First-principles data

fluorinated monoclinic HfO₂(001) with 7.6 bridging F per nm², recoil ejection of Hf from the surface, kick 25° from the outward normal at a random open azimuth to the Hf atom, which has 4 Hf-O and 2 Hf-F bonds to the surface and lies 1.13 Å below the highest atom, 1.06 nm² cell at 0 K, one trajectory after a recoil of 30.67 eV, the departing fragment being the kicked atoms with any ligands that hung on them, less any that have broken away by r2SCAN molecular dynamics (remark: may be off, as the trajectory didn't conserve energy well) -> peak restoring force F_max on the ejecting fragment 8.91 eV/Å, Δz at F_max for the departing fragment 7.22 Å
rearranged form of fluorinated β-Ga2O3(010), with terminal F and bridging F, recoil ejection of GaF from the surface, kick along the outward normal to the group GaF as a whole with ligands that it shared with its neighbours, which has 2 Ga-O, 3 Ga-F and 1 F-Ga bonds to the surface and whose Ga lies 1.57 Å below the highest atom, 1.37 nm² cell at 0 K, one trajectory after a recoil of 14.49 eV, the departing fragment being the kicked atoms with any ligands that hung on them, less any that have broken away by r2SCAN molecular dynamics -> peak restoring force F_max on the ejecting fragment 6.16 eV/Å, Δz at F_max for the departing fragment 0.61 Å